{"compound": "reaction Hf(N(CH3)2)CpN* → Hf(N(CH3)2)(Cp)* + N* on Hf/N-terminated HfN(100)", "method": "r2SCAN+rVV10//rev-vdW-DF2", "remark": "the same calculation in rev-vdW-DF2 missed its lab check", "activation barrier relative to the adsorbed reactant [eV]": 2.65}
{"compound": "amorphous In-Ga-O with In:Ga = 1:1", "system": "Ga atom (neighbours O at 1.79, 1.83 and 1.84 Å; nearest metal Ga at 2.75 Å; 2.03 Å from the defect) at an O vacancy holding one H (charge 0; as H on metal; the missing O was bonded to 1 In and 2 Ga; nearest metals Ga at 2.0 Å, Ga at 2.3 Å, In at 2.4 Å, In at 2.7 Å and In at 3.5 Å)", "method": "LAK on r2SCAN geometries", "remark": "not checked against measurements; a learned potential made the glass; the isotropic part lacks core polarization; this form is never the stable one in HSE06", "isotropic hyperfine parameter for ⁶⁹Ga [MHz]": 671, "principal hyperfine parameter A_ii(⁶⁹Ga), smallest by absolute value [MHz]": 611, "⁶⁹Ga hyperfine principal value (intermediate in magnitude) [MHz]": 619, "gallium-69 principal hyperfine parameter A of largest magnitude [MHz]": 782}
{"compound": "Al2SbAs", "space_group": "P-4m2, tetragonal", "system": "N_i, ordered phase of the alloy", "method": "HSE06", "remark": "a lower state may be missing; this method missed its lab check", "maximum stable charge state [e]": 1, "minimum stable charge state [e]": -3}
{"compound": "ZnF2(110) surface", "system": "reaction Zn* + F* + CF3COOH(g) → Zn(CF3COO)* + HF(g) at a top Zn atom (originally bonded to 5 F), surface area of 1.65 nm² per cell", "method": "RPBE//r2SCAN+rVV10", "remark": "not checked against measurements", "ΔE_uptake of the ligand [eV]": 0.03}
{"compound": "gas-phase dissociation Ni(OH)(hfac) → Ni(hfac) + OH", "system": "hfac: hexafluoroacetylacetonato", "method": "ωB97M-V//ωB97X-D3(BJ)", "remark": "not checked against measurements", "bond dissociation energy (BDE) at 0 K [eV]": 3.36}
{"compound": "attack of two HF molecules in water that cleaves the Si–O bond of Si(OH)3-OSi(OH)3 (a molecular model of SiO2)", "system": "1 M pre-complexed etchant, +3 explicit H2O, associative route", "method": "ωB97M-V/SMD//B3LYP-D4", "remark": "this method missed its lab check", "Gibbs free energy change from the separated reactants to the product complex at 25 °C [kJ mol⁻¹]": 9.0}
{"compound": "gas-phase dissociative ionization e⁻ + Ni(OH)(dmamp) → Ni(OH) + dmamp⁺ (rearranged) + 2 e⁻", "system": "dmamp: 1-dimethylamino-2-methyl-2-propoxo", "method": "ωB97M-V//ωB97X-D3(BJ)", "remark": "not checked against measurements", "thermochemical onset at 0 K [eV]": 9.09}
{"compound": "HF-loaded (6.0 per nm²) AlN(0001) with 75 % F coverage relative to top-layer Al", "system": "reaction HF(g) → HF(surface, split or whole), surface area of 1.00 nm² per cell", "method": "rev-vdW-DF2//r2SCAN+rVV10", "remark": "not checked against measurements; a rebuilt layer, which a real surface needn't reach; the polar slab has an unscreened field", "avg. reaction energy, zero to current coverage [eV]": -1.99, "mean ΔE_rxn from 4.0 nm⁻² up to this coverage [eV]": -1.87}